Q: What does HISS give for interstitial H in amorphous In-Ga oxide (In:Ga = 3:1) (mean over sites) (remark: a learned potential made the glass; not checked against measurements; some of its traps are shallow in r2SCAN, and may ionise in a larger cell)?
A: The (-1/+1) defect level below the bottom of the conduction band is -0.64 eV, the +1/-1 defect level depth below the conduction band edge (positive = below EC), after any hop to a lower-energy site in each charge state is -0.64 eV and the +1/-1 charge-state transition level measured downward from the CBM (non-hydride configurations excluded at -1) is -0.88 eV.

Task: estimate the r2SCAN (VASP) result for Sb on Ge's site at the I3 (T2) stacking fault on (0001) in hexagonal Ge in P6_3/mmc, No. 194 (charge state +1) (remark: not checked against measurements).
Answer: segregation energy at the site closest to the fault plane (negative = bound) 0.008 eV

Task: estimate the r2SCAN with semicore states result for an O atom (bonded to 3 In and 1 Zn at 1.99 to 2.24 Å) in amorphous oxide with a metal composition of In:Ga:Zn = 10:1:1 (sample 4, generated by quenching, no defect introduced) (remark: such values missed their lab check; a learned potential made the glass).
Answer: nuclear quadrupole coupling constant C_Q of ¹⁷O 1.78 MHz

Task: estimate the DFT-r2SCAN result for Nb5Pt3O in P63/mcm (r2SCAN structure).
Answer: (ρ₀λ)_a, constant mean free path 26.7 ×10⁻¹⁶ Ω m², ρ₀λ product along c (constant mean free path approximation) 11.7 ×10⁻¹⁶ Ω m² and ρλ (constant λ, from direction-averaged σ) 18.7 ×10⁻¹⁶ Ω m²

Q: What does RPBE//rev-vdW-DF2 give for CH adsorbed on the Si-terminated CoSi2(111) surface (remark: the same calculation in rev-vdW-DF2 missed its lab check)?
A: The reaction energy of formation from gaseous CH4 and gaseous H2 is 2.31 eV.

Q: What does PBE0-D3(BJ) on r2SCAN+rVV10 geometries give for the reaction Si-CH3 + H2O → Si-OH + CH4 of one molecule with one Si-CH3 bond in Si27C18O45H54 model of organosilicate glass (SiCOH) with a methyl-to-silicon ratio of 2:3 (for one 1.84 Å Si–C bond selected for low product energy, attacked Si coordinated by 3 O and 1 C, leaving C by 3 H and 1 Si, at 107°, 112° and 113° to the breaking bond) (remark: barely checked against measurements; the glass is a bond-switching model; probably about 0.2 eV too low, to judge by coupled cluster on molecules)?
A: The ΔE‡ (relative to the separated gas molecule and glass) is 2.04 eV and the energy barrier relative to the most stable pre-reaction complex at the bond is 2.20 eV.

Task: estimate the rev-vdW-DF2 result for an adlayer of Me-amd on Si-terminated NiSi2(111) (1.15 nm² cell, Me-amd: N,N'-dimethylacetamidinate).
Answer: Φ at 3.5 adsorbates per nm² 1.73 eV, mean Bader partial charge summed over each adsorbate, at 3.5 adsorbates per square nanometer -0.94 e, Φ at 4.3 adsorbates per nm² 1.97 eV and mean Bader partial charge summed over each adsorbate, at 4.3 adsorbates per square nanometer -0.90 e

Q: What does rev-vdW-DF2 on r2SCAN+rVV10 geometries give for isolated Mo atom on a suspended pristine 1H-WS2 monolayer (remark: the same calculation in r2SCAN+rVV10 missed its lab check)?
A: The transition-state energy relative to the isolated atom, for passage through the sheet is 1.43 eV.

Q: What does harmonic transition-state theory on RPBE//rev-vdW-DF2 give for the reaction Rh(CH2CHCHCH2)* + O* → Rh(CH2CHCCH2)* + OH* on Rh(111)?
A: The log10 of the forward rate coefficient in s⁻¹ per surface site at 200 °C, for unit coverages of the reactants is -1.8, the log10 of the forward rate coefficient in s⁻¹ per surface site at 300 °C, for unit coverages of the reactants is 0.8, the log10 of the forward rate coefficient in s⁻¹ per surface site at 400 °C, for unit coverages of the reactants is 2.6 and the base-10 logarithm of the per-site reverse rate constant in s⁻¹ at 300 °C and unit coverages is 5.0.

Q: What does r2SCAN+rVV10 on rev-vdW-DF2 geometries give for an ordered monolayer of the phosphonic acid C11H25O3P (R-PO(OH)2 → RPO3H* + ½ H2, R = undecyl) on W(110) (clean surface) (remark: not checked against measurements; a small difference, which magnifies errors)?
A: The energy change per molecule added on taking the packing density from 3.54 to 4.04 per nm² (negative if energy is released) is -4.3 eV and the energy change per molecule added on taking the packing density from 4.04 to 4.72 per nm² (negative if energy is released) is -4.9 eV.

Task: estimate the r2SCAN+rVV10 result for monolayer WS2 sandwiched between two MoS2 monolayers in the AbA BaB AbA configuration (atomic planes listed from the bottom, A/B/C for anions, layers strained to share one in-plane unit cell) (remark: not checked against measurements).
Answer: interlayer charge transfer (electrons moving from layer 1 up to layer 2) -1.00 ×10¹² cm⁻² and interlayer charge transfer (electrons moving from layer 2 up to layer 3) 1.00 ×10¹² cm⁻²

Task: estimate the DD-RSH-CAM result for B_i in alpha-Si3N4 (remark: a lower state may be missing; the guest may have taken a host atom's site; this method missed its lab check).
Answer: (+1/+2) defect level above the top of the valence band 2.90 eV, (+1/+2) defect level below the bottom of the conduction band 4.35 eV, (-1/+1) defect level above the top of the valence band 4.18 eV and (-1/+1) defect level below the bottom of the conduction band 3.07 eV